Computed values

Task: estimate the r²SCAN+rVV10 with HSE06 band edges result for substitutional Sn on the Sb site in stibnite (diantimony trisulfide) (Wyckoff position 4c, coordinated by 5 S at an average distance of 2.70 Å, most favourable growth conditions, Δμ_Sn = -0.52 eV and Δμ_Sb = -0.01 eV relative to the elemental phases) (remark: not checked against measurements).
Answer: formation energy with Fermi level at valence band top (charge +1) -0.08 eV, formation energy with Fermi level at valence band top (charge 0) 0.67 eV, formation energy with Fermi level at valence band top (charge -1) 1.24 eV and formation energy with Fermi level in mid gap 0.33 eV

Task: estimate the r²SCAN+rVV10 result for the etch step (*O)3Si(OH) + HF(g) → (*O)3SiF + H2O(g) (HF replacing OH) on amorphous SiO2 with a surface OH concentration of 4.1 × 10¹⁴ cm⁻² (1.45 nm² cell, Si site starting with 1.60, 1.63, 1.64 and 1.64 Å bonds to O) (remark: this method missed its lab check on barriers; one patch of a glass that a learned potential made; one site of one small amorphous model; the surface is metastable, as it has a lower form).
Answer: activation barrier (from the adsorbed state) 1.31 eV

Q: What does r²SCAN molecular dynamics give for the recoil ejection of AlCl from the surface of initially clean Al(111) with 4.8 Cl atoms added per nm² (kick along the outward normal to the group fragment of 1 Al and 1 Cl as a whole, which has 3 Al-Cl bonds to the surface and whose Al lies 2.08 Å below the highest atom, 0.83 nm² cell at 0 K) (remark: not checked against measurements)?
A: The outward kinetic energy left to the AlCl3 once it has escaped (estimated after a recoil of 6.75 eV) is 0.13 eV and the outward kinetic energy left to the AlCl3 once it has escaped (estimated after a recoil of 8.378 eV) is 0.14 eV.

Task: estimate the LAK on r²SCAN geometries result for an O atom (bonded to 3 Ga; 3.41 Å from the defect) at interstitial H (charge -1; as a hydroxyl; nearest metals Ga at 2.5 Å, Ga at 2.5 Å, Ga at 2.5 Å, Zn at 2.6 Å and Ga at 3.2 Å) in amorphous Ga-Zn-O with Ga:Zn = 5:1 (remark: such values missed their lab check; a learned potential made the glass; metals trap two of the electrons).
Answer: quadrupole coupling C_Q of ¹⁷O 4.32 MHz